Computed values

hafnium zirconate (Pc, #7), La_Zr-C_O complex, polar orthorhombic phase, Hf and Zr in alternate (001) planes, charge 0, spin 1/2, on the O site with 1 Hf and 2 Zr at a mean 2.11 Å, about C1 symmetry, nucleus: Zr with 7 O at 2.00 to 2.45 Å and 1 C at 2.18 Å, 2.18 Å from the atom with the most spin
functional: HSE06
e²qQ/h (⁹¹Zr): 75.7 MHz
electric field gradient asymmetry parameter: 0.57
net unpaired spin inside the atomic Voronoi polyhedron: 0.012 electrons
local s-channel spin population (PAW-sphere projection): 0.002 electrons
local p-channel spin population (PAW-sphere projection): 0.002 electrons
N_d↑ − N_d↓ in the atom's PAW sphere: 0.005 electrons

m-zirconium(IV) oxide, Hᵢ-Sc_Zr complex, charge +1, spin 1/2, about C1 symmetry, nucleus: Zr with 7 O at 2.02 to 2.29 Å, 2.18 Å from the atom with the most spin
functional: PBEsol on HSE06 geometries
remark: a lower, rearranged state exists
e²qQ/h (⁹¹Zr): 20.7 MHz
net unpaired spin inside the atomic Voronoi polyhedron: -0.011 electrons

zirconium(IV) silicate (I4₁/amd, #141), Va_O, charge +1, spin 1/2, about Cs symmetry, nucleus: Zr with 7 O at 2.03 to 2.27 Å, 3.78 Å from the atom with the most spin
functional: PBEsol on HSE06 geometries
remark: this charge is never the stable one
e²qQ/h (⁹¹Zr): -51.2 MHz
net unpaired spin inside the atomic Voronoi polyhedron: 0.082 electrons